Calculated properties

DFT (PBE) predicts that the (001) HfNi4As2 surface in P4_2/mnm, No. 136 (3.8 Å thick) has a surface energy of 1.35 J/m2.
DFT-LDA predicts that the (111) L12 PdPt3 surface (4.6 Å thick) (remark: doubtful: it includes the strain energy of another functional's geometry) has a surface energy of 2.11 J/m2.
PET-OMat-S (machine-learned potential) predicts that the (11-20) GeSiCSn surface in P3m1, No. 156 (7.4 Å thick) has a surface energy of 0.79 J/m2.
AM05 gives the (001) surface of rock-salt TiN in Fm-3m (17.0 Å film) (remark: doubtful: it includes the strain energy of another functional's geometry) a surface energy of 1.52 J/m2.
MACE-MPA-0 (machine-learned potential) gives the (100) TiSiO4 surface in Cmmm, No. 65 (6.2 Å thick) a surface energy of 0.38 J/m2.
DFT-LDA predicts that the (111) surface of LaIn3 in Pm-3m (8.2 Å film) (remark: doubtful: it includes the strain energy of another functional's geometry) has a surface energy of 0.92 J/m2.
r²SCAN+rVV10 predicts that the (110) Rb2ClI surface in P4/mmm, No. 123 (14.6 Å thick) (remark: doubtful: it includes the strain energy of another functional's geometry) has a surface energy of 0.22 J/m2.
MEAM (force field) gives the (110) surface of L10 NiFe in P4/mmm (5.2 Å film) a surface energy of 2.09 J/m2.
DFT (PBEsol) predicts that the (11-20) TiTaC2 surface in R-3m, No. 166 (4.6 Å thick) has a surface energy of 3.99 J/m2.
DFT (PBE) gives the (110) MnCoPtNi surface in Pmm2, No. 25 (8.5 Å thick) (remark: doubtful: it includes the strain energy of another functional's geometry) a surface energy of 1.91 J/m2.
DFT (PBEsol) predicts that the (001) orthorhombic CaTiO3 surface in Pnma, No. 62 (10.7 Å thick) has a surface energy of 1.05 J/m2.
PET-OMat-S (machine-learned potential) predicts that the (110) WMn2Sn surface in Fm-3m, No. 225 (4.3 Å thick) has a surface energy of 1.46 J/m2.
PET-OMat-S (machine-learned potential) gives the (010) Zr2NiZnAl2 surface in C2/m, No. 12 (5.7 Å thick) a surface energy of 1.69 J/m2.
DFT (PBEsol) predicts that the (111) CuAl3 surface in Pm-3m, No. 221 (4.5 Å thick) has a surface energy of 0.97 J/m2.
DFT (PBE) predicts that the (10-10) In2GaAl3N6 surface in P31m, No. 157 (9.9 Å thick) has a surface energy of 1.49 J/m2.
DFT (PBE) gives the (10-10) wurtzite InSb surface (4.0 Å thick) (remark: doubtful: it includes the strain energy of another functional's geometry) a surface energy of 0.30 J/m2.